DFT results

tetragonal dinickel boride (space group #140) / the RPA on formation and cohesion (on r2SCAN's orbitals) / formation energy E_f at the RPA level -0.22 eV per atom / cohesive energy in the random-phase approximation 4.92 eV per atom; vs observed: formation enthalpy = -63.8 kJ/mol (tetragonal, 298 K)
Ga2Sn2S5 (space group Pna21) / HSE / theoretical minimum direct energy gap 2.40 eV / theoretical band gap with SOC 2.27 eV; vs observed: Ga2Sn2S5 (orthorhombic): band gap = 2.02 eV
tetragonal Zn2CdMgSe4 (space group #121), Fe interstitial defect / r2SCAN+rVV10 (remark: may include the filling of a band) / Eb of one added Fe atom -3.23 eV
orthorhombic Ba2Ge (space group #62) / r²SCAN / magnetic moment 0.00 μ_B/atom